Calculated properties

Within TASK on r²SCAN geometries, InGaZnO4 (R3m) with Se on 1.56% of the O sites (7.7×10²⁰ cm⁻³) (crystal with Ga and Zn in separate layers, periodic array of neutral dopants, site beside 1 Ga and 3 Zn, at the undoped r2SCAN lattice, site symmetry 3m, no spin-orbit coupling) (remark: not checked against measurements; another form is close in energy, and other methods may prefer it) is found to have a ΔE_CBM (doped minus undoped, host cores aligned) of 0.039 eV, a Bloch spectral weight of the CB edge of 98 % and an atom-projected weight of Se at the conduction band edge EC of 0.7 %.
Within r2SCAN meta-GGA, Sb-substituted ZnSe (F-43m, 3.12% Sb occupancy on the Se site, 6.9×10²⁰ cm⁻³) (neutral impurities periodically arranged on sites of -43m symmetry, undoped crystal's r2SCAN cell dimensions, no spin-orbit interaction) (remark: not checked against measurements; another form is close in energy, and other methods may prefer it; its carriers are neither clearly free nor bound) is found to have a ΔE_CBM (doped minus undoped, host cores aligned) of 0.093 eV, a Bloch spectral weight of the CB edge of 97 %, an atom-projected weight of Sb at the conduction band edge EC of 1.3 % and a minority-minus-majority spin splitting of the conduction band minimum (CBM) of 0.006 eV.
cubic BN (F-43m) with Mg on 1.56% of the B sites (1.3×10²¹ cm⁻³) (periodic array of neutral dopants, at the undoped r2SCAN lattice, no spin-orbit coupling) was studied in HSE06 on r²SCAN geometries (remark: not checked against measurements; its carriers are neither clearly free nor bound), where its ΔE_CBM (doped minus undoped, host cores aligned) equals 0.018 eV, its Bloch spectral weight of the CB edge equals 98 % and its atom-projected weight of Mg at the conduction band edge EC equals 1.2 %.